Simulation summary

Task: estimate the GGA-PBE result for silicon-XII.
Answer: ΔE vs. the cubic diamond phase 159.9 meV/atom

Q: What does LCBOP (force field) give for rhombohedral graphite (carbon) (C2/m before relaxation) (remark: doubtful: it includes the strain energy of another functional's geometry)?
A: The ΔE vs. the cubic diamond phase is -23.82 meV/atom.